First-principles data

sphalerite-type AlN with Zn and Ta occupying 25% and 12.5% of the cation sublattice, respectively, σ = 0, single SQS configuration, Al₃₀Zn₁₂Ta₆N₄₈ | HSE06 on r2SCAN+rVV10 geometries (remark: this method missed its lab check) | computed E_g (counting any defect levels): 2.01 eV
polar o-ZrO₂ co-doped on the cation sublattice with Al (12.5%) and Ta (12.5%), unstressed, a single quasi-random Zr₂₄Al₄Ta₄O₆₄ supercell, uniform P reversal in which polar and spacer layers trade places | HSE06 on r2SCAN+rVV10 geometries | computed E_g (at the transition state): 5.47 eV
polar Pca2₁ phase of Hf₀.₅Zr₀.₅O₂ with 6.25 cat.% C, zero stress, one Hf₁₅Zr₁₅C₂O₆₄ SQS supercell, coherent switching path through the t-phase | HSE06 on r2SCAN+rVV10 geometries (remark: the tetragonal structure is distorted) | computed E_g (at the transition state): 5.55 eV
t-phase ZrO₂ (space group P42/nmc) with 3.12 cation% Zn and 3.12 cation% W, σ = 0, single SQS configuration, Zr₃₀ZnWO₆₄ | DFT (PBEsol) (remark: not checked against measurements) | computed E_g (counting any defect levels): 3.02 eV